formula  symmetry  theory  result
Ag-In-Ga compound Ag3InGa9  C2/m  r²SCAN  EFG tensor eigenvalue Vzz for In 6.58 ×10²¹ V/m²; quadrupole asymmetry parameter for indium 0.86; In NQCC (absolute value) 123 MHz; highest-frequency In NQR line 19.2 MHz
Pd-Pt-Bi compound PdPtBi4  P2_1/c  r²SCAN+rVV10  interband contribution to ε2 at 3 eV 13; interband contribution to ε2 at 5 eV 5.7